Calculated properties

formula & space group & functional & computed bandgap [eV] \\
\hline
rhombohedral ordered Cd$_{0.8}$Hg$_{0.2}$S$_{0.8}$Se$_{0.2}$ & #160 & hybrid DFT (HSE06) & 1.35 \\
CaScCu2Sn2 & P-3m1 & hybrid DFT (HSE06) & 0.00 \\